Simulation summary

1. ScZrN2 (space group P4/mmm), -1.5% uniaxial strain along [110]: hybrid DFT (HSE06) frequency of the lowest Γ-point optical mode (negative values denote imaginary frequencies) 246.8 cm⁻¹
2. BaSrCa2P2O (space group I4mm), +1% uniaxial strain along [001]: HISS frequency of the lowest Γ-point optical mode (negative values denote imaginary frequencies) 84.11 cm⁻¹
3. Si5C (space group P3m1), at 6 GPa: hybrid DFT (HSE06) frequency of the lowest Γ-point optical mode (negative values denote imaginary frequencies) 98.95 cm⁻¹
4. SnSiO4 (space group I41/a, no. 88): DFT (r2SCAN) frequency of the lowest Γ-point optical mode (negative values denote imaginary frequencies) 138.1 cm⁻¹, ε_∞ (isotropic average) 4.006, n_∞ (orientational average) 2.002, extraordinary minus ordinary refractive index 0.010